DFT results

Formula & Symmetry & System & Theory & Remark & Result \\
\hline
Pt & Fm-3m & step along [011] on the (100) surface, unreconstructed, one layer high, from the vicinal (7 -1 1) surface with terraces 9.7 Å wide & r2SCAN+rVV10 on rescaled PBEsol geometries & this method missed its lab check; not converged with the slab's thickness or the k-mesh & energy to form one repeat length of step edge 32 meV; step formation energy β per unit length 11.6 meV/Å \\
an extra Ge atom in amorphous Ta2O5 & - & charge 0, mean over cells' lowest sites & r²SCAN & a learned potential made the glass & Q$_{B}$(Ge) 0.65 e; total magnetisation 0.0 μ_B \\